adsorbate-free ZnO(10-10) (wurtzite), recoil ejection of Zn from the surface, Zn sitting 0.34 Å below the top atom, 3-fold coordinated to substrate O, kicked straight out along the normal, lateral cell area 1.34 nm², 0 K / DFT-r2SCAN (remark: not checked against measurements) / frozen-atom removal energy (to take neutral Zn far away with every atom frozen): 6.45 eV
GaAs(110) with every top-layer Ga capped by one OH group and every top-layer As capped by one H, recoil ejection of AsH from the surface, AsH recoiling as a unit along the outward normal, bound to the surface by 3 As–Ga bonds, its As initially 2.08 Å below the uppermost atom, 1.35 nm² supercell at 0 K / PBEsol on r2SCAN geometries (remark: not checked against measurements) / frozen-atom removal energy (to take neutral AsH far away with every atom frozen): 5.43 eV
chlorinated rutile TiO2(110), with 2.6 terminal Cl and 2.6 bridging Cl per nm², recoil ejection of O from the surface, O sitting 1.26 Å below the top atom, 2-fold coordinated to substrate Ti, kicked straight out along the normal, lateral cell area 1.15 nm², 0 K / RPBE on r2SCAN geometries (remark: not checked against measurements) / frozen-atom removal energy (to take neutral O far away with every atom frozen): 7.29 eV
clean Al(110) + 8.9 F/nm², recoil ejection of F from the surface, fluorine at the very top of the slab, attached through 1 F–Al bond, recoiling perpendicularly outward, 0 K, 0.90 nm² cell / r2SCAN+rVV10 on r2SCAN geometries (remark: the same calculation in r2SCAN missed its lab check on differences between elements' cohesive energies) / frozen-atom removal energy (to take neutral F far away with every atom frozen): 7.14 eV
clean Mo(100) + 7.6 S/nm², recoil ejection of Mo from the surface, 0 K, 0.79 nm² cell, Mo kicked outward along the normal, 9 Mo-Mo and 4 Mo-S bonds to the surface, 1.25 Å below the topmost atom / r2SCAN+rVV10 on r2SCAN geometries (remark: the same calculation in r2SCAN missed its lab check on differences between elements' cohesive energies) / frozen-atom removal energy (to take neutral Mo far away with every atom frozen): 7.20 eV
α-cristobalite SiO2(101) with 4.9 F per nm², then modified (O replaced by 2 F: 0.6 per nm²), recoil ejection of SiF2 from the surface, SiF2 recoiling as a unit along the outward normal, bound to the surface by 2 Si–O bonds, its Si initially 1.00 Å below the uppermost atom, 1.63 nm² supercell at 0 K / RPBE on r2SCAN geometries (remark: not checked against measurements) / frozen-atom removal energy (to take neutral SiF2 far away with every atom frozen): 9.33 eV
AlN(10-10) with every top-layer Al capped by one OH group and every top-layer N capped by one H, recoil ejection of NH from the surface, NH recoiling as a unit along the outward normal, bound to the surface by 3 N–Al bonds, its N initially 2.25 Å below the uppermost atom, 0.93 nm² supercell at 0 K / PBEsol on r2SCAN geometries (remark: not checked against measurements) / frozen-atom removal energy (to take neutral NH far away with every atom frozen): 8.11 eV
HfO2(-111) (monoclinic), bare then modified, O ⟶ 2 Br at 0.8 nm⁻², recoil ejection of HfBr2 from the surface, collective kick of the HfBr2 unit (shared ligands in) along the surface normal, outward, 5 Hf–O and 3 Br–Hf bonds to the surface, Hf at −1.98 Å relative to the highest atom, 1.31 nm² cell, 0 K / PBEsol on r2SCAN geometries (remark: not checked against measurements) / frozen-atom removal energy (to take neutral HfBr2 far away with every atom frozen): 19.12 eV
(100)-oriented Si slab with a 2×1 reconstruction and every dimer atom singly terminated by F, recoil ejection of SiF from the surface, kick 50° from the outward normal at a random open azimuth to the whole SiF group, which has 3 Si-Si bonds to the surface and whose Si lies 1.51 Å below the highest atom, 1.18 nm² cell at 0 K / r2SCAN+rVV10 on r2SCAN geometries (remark: the same calculation in r2SCAN missed its lab check on differences between elements' cohesive energies) / frozen-atom removal energy (to take neutral SiF far away with every atom frozen): 6.41 eV
pristine Ir(111), recoil ejection of Ir from the surface, impulse to the outermost Ir atom at 25° from the outward normal along a random open azimuth, 9 Ir–Ir bonds to the surface, 0.76 nm² surface cell at 0 K / RPBE on r2SCAN geometries (remark: the same calculation in r2SCAN missed its lab check on differences between elements' cohesive energies) / frozen-atom removal energy (to take neutral Ir far away with every atom frozen): 8.05 eV
fluorinated rutile SnO2(110), with 4.7 terminal F and 4.7 bridging F per nm², recoil ejection of F from the surface, fluorine at the very top of the slab, attached through 1 F–Sn bond, recoiling perpendicularly outward, 0 K, 1.29 nm² cell / RPBE on r2SCAN geometries (remark: not checked against measurements; not converged with the k-mesh) / frozen-atom removal energy (to take neutral F far away with every atom frozen): 3.83 eV
reconstructed amorphous InGaZnO4 with OH, then OH replaced by Br at 1.7 per nm², recoil ejection of Br from the surface, Br bonded to 1 surface Ga atom and 0.85 Å lower than the highest atom, initial velocity along the outward normal, 1.16 nm² supercell, T = 0 K / DFT-r2SCAN (remark: not checked against measurements; a learned potential made the glass) / frozen-atom removal energy (to take neutral Br far away with every atom frozen): 4.00 eV
initially bare TiN(100), then modified (N replaced by O: 2.8 per nm²), recoil ejection of Ti from the surface, kick along the outward normal to the Ti atom, which has 3 Ti-N and 2 Ti-O bonds to the surface and lies 0.22 Å below the highest atom, 0.71 nm² cell at 0 K / PBEsol on r2SCAN geometries (remark: not checked against measurements; the free atom's calculated spin isn't the real one's) / frozen-atom removal energy (to take neutral Ti far away with every atom frozen): 9.69 eV
pristine Co(0001), recoil ejection of Co from the surface, impulse to the outermost Co atom at 50° from the outward normal along a random open azimuth, 9 Co–Co bonds to the surface, 0.63 nm² surface cell at 0 K / r2SCAN+rVV10 on r2SCAN geometries (remark: the same calculation in r2SCAN missed its lab check on differences between elements' cohesive energies) / frozen-atom removal energy (to take neutral Co far away with every atom frozen): 6.25 eV
NiAl (110) (bare starting surface, added chlorine coverage 8.7 nm⁻²), recoil ejection of Cl from the surface, kick along the outward normal to the Cl atom, which has 1 Cl-Ni and 2 Cl-Al bonds to the surface and is outermost, 0.92 nm² cell at 0 K / PBEsol on r2SCAN geometries (remark: not checked against measurements) / frozen-atom removal energy (to take neutral Cl far away with every atom frozen): 3.83 eV
MgO(100) slab, bare before O was replaced by 2 F at 5.7 per nm², recoil ejection of MgF from the surface, MgF with its bridging ligands kicked collectively along the outward normal, 1 Mg–O + 3 Mg–F + 2 F–Mg bonds to the surface, Mg depth 0.16 Å below the top atom, cell area 1.41 nm², 0 K / r2SCAN+rVV10 on r2SCAN geometries (remark: not checked against measurements) / frozen-atom removal energy (to take neutral MgF far away with every atom frozen): 10.27 eV
initially bare W(110), then modified (added F: 28.3 per nm²), recoil ejection of F from the surface, kick along the outward normal to the F atom, which has 1 F-W bond to the surface and is outermost, 0.85 nm² cell at 0 K / r2SCAN+rVV10 on r2SCAN geometries (remark: the same calculation in r2SCAN missed its lab check on differences between elements' cohesive energies) / frozen-atom removal energy (to take neutral F far away with every atom frozen): 6.48 eV
initially bare cubic TaN(100), then modified (added O: 5.2 per nm²), recoil ejection of N from the surface, kick along the outward normal to the N atom, which has 3 N-Ta bonds to the surface and lies 0.81 Å below the highest atom, 0.77 nm² cell at 0 K / RPBE on r2SCAN geometries (remark: not checked against measurements) / frozen-atom removal energy (to take neutral N far away with every atom frozen): 7.74 eV
GaN(10-10) with every top-layer Ga capped by one OH group and every top-layer N capped by one H, recoil ejection of OH from the surface, center-of-mass impulse on OH along the outward normal, with its O atom 0.48 Å below the highest atom and 1 O-Ga bond to the substrate, cell area 0.99 nm², T = 0 K / DFT-r2SCAN (remark: not checked against measurements) / frozen-atom removal energy (to take neutral OH far away with every atom frozen): 4.92 eV
clean Cu(111) + 9.1 O/nm², recoil ejection of Cu from the surface, 0 K, 0.66 nm² cell, Cu kicked outward along the normal, 6 Cu-Cu and 2 Cu-O bonds to the surface, 0.75 Å below the topmost atom / r2SCAN+rVV10 on r2SCAN geometries (remark: the same calculation in r2SCAN missed its lab check on differences between elements' cohesive energies) / frozen-atom removal energy (to take neutral Cu far away with every atom frozen): 5.83 eV
OH/H-terminated Si0.5Ge0.5(100), OH on dimer Si and H on dimer Ge, on alternate sides of the row, recoil ejection of H from the surface, H bonded to 1 surface Ge atom and 0.64 Å lower than the highest atom, initial velocity along the outward normal, 1.22 nm² supercell, T = 0 K / RPBE on r2SCAN geometries (remark: not checked against measurements) / frozen-atom removal energy (to take neutral H far away with every atom frozen): 2.95 eV
reconstructed NH2,NH-terminated amorphous Si3N4 after addition of HCl at 0.9 per nm², recoil ejection of Cl from the surface, Cl bonded to 1 surface Si atom and 0.42 Å lower than the highest atom, initial velocity along the outward normal, 1.16 nm² supercell, T = 0 K / PBEsol on r2SCAN geometries (remark: not checked against measurements; a learned potential made the glass) / frozen-atom removal energy (to take neutral Cl far away with every atom frozen): 5.26 eV
(001) surface of monoclinic ZrO2, bare and reconstructed, recoil ejection of O from the surface, O sitting 1.62 Å below the top atom, 3-fold coordinated to substrate Zr, kicked straight out along the normal, lateral cell area 1.07 nm², 0 K / DFT-r2SCAN (remark: not checked against measurements) / frozen-atom removal energy (to take neutral O far away with every atom frozen): 9.58 eV
bare CoSi2(111), ending in a Si-Co-Si trilayer, recoil ejection of Si from the surface, kick along the outward normal to the Si atom, which has 3 Si-Si and 3 Si-Co bonds to the surface and is outermost, 1.10 nm² cell at 0 K / RPBE on r2SCAN geometries (remark: not checked against measurements) / frozen-atom removal energy (to take neutral Si far away with every atom frozen): 5.40 eV
unsupported ML h-BN, recoil ejection of B from the surface, kicked atom B, the highest in the slab, with 3 B-N bonds to the surface, launched at 25° to the outward surface normal, azimuth random among open directions, cell area 4.06 nm², 0 K / r2SCAN+rVV10 on r2SCAN geometries (remark: not checked against measurements) / frozen-atom removal energy (to take neutral B far away with every atom frozen): 16.97 eV
bare NiSi(010), in the setting Pnma, whose b is the shortest axis, recoil ejection of Si from the surface, kick along the outward normal to the Si atom, which has 4 Si-Ni and 1 Si-Si bonds to the surface and lies 0.01 Å below the highest atom, 1.13 nm² cell at 0 K / DFT-r2SCAN (remark: not checked against measurements) / frozen-atom removal energy (to take neutral Si far away with every atom frozen): 6.17 eV
clean Ru(0001) + 1.3 N/nm², recoil ejection of N from the surface, outermost surface N, 3-fold coordinated to Ru, kicked straight out along the normal, lateral cell area 0.76 nm², 0 K / r2SCAN+rVV10 on r2SCAN geometries (remark: the same calculation in r2SCAN missed its lab check on differences between elements' cohesive energies) / frozen-atom removal energy (to take neutral N far away with every atom frozen): 6.36 eV
rearranged form of bare β-Ga2O3(010), then modified (O replaced by 2 F: 0.7 per nm²), recoil ejection of GaF from the surface, collective kick of the GaF unit (shared ligands in) along the surface normal, outward, 3 Ga–O and 1 F–Ga bonds to the surface, Ga at −0.53 Å relative to the highest atom, 1.37 nm² cell, 0 K / HSE06 on r2SCAN geometries (remark: not checked against measurements) / frozen-atom removal energy (to take neutral GaF far away with every atom frozen): 8.89 eV
clean Ge(100)-p(2×2) buckled-dimer surface after addition of 9.4 F atoms per nm², recoil ejection of F from the surface, fluorine at the very top of the slab, attached through 1 F–Ge bond, recoiling perpendicularly outward, 0 K, 1.28 nm² cell / RPBE on r2SCAN geometries (remark: the same calculation in r2SCAN missed its lab check on differences between elements' cohesive energies) / frozen-atom removal energy (to take neutral F far away with every atom frozen): 4.66 eV
bare Pt(100), recoil ejection of Pt from the surface, kick along the outward normal to the Pt atom, which has 8 Pt-Pt bonds to the surface and is outermost, 1.23 nm² cell at 0 K / RPBE on r2SCAN geometries (remark: the same calculation in r2SCAN missed its lab check on differences between elements' cohesive energies) / frozen-atom removal energy (to take neutral Pt far away with every atom frozen): 5.47 eV